| Compound | System | Theory | Remark | E_B(W 4f7/2) (E_F = 0, calibrated to one experimental line) [eV] | W 4f7/2 binding energy shift relative to the substrate peak [eV] | Initial-state contribution to the W 4f7/2 core-level shift relative to the substrate peak [eV] | Final-state contribution to the W 4f7/2 core-level shift relative to the substrate peak [eV] |
|---|---|---|---|---|---|---|---|
| bare W(110) slab | surface W atom (bonded to 10 W, and to Ru of the adsorbate; level with the adsorbate-free surface's top heavy atom; one of 2 alike) beside intact adsorbed RuCp2, surface coverage 0.88 nm⁻² | r2SCAN ΔSCF on r2SCAN+rVV10 geometries | its lab check passed, but had no case like this; partly dissociated, with a bond stretched by over 18% | 31.25 | -0.14 | -0.11 | -0.03 |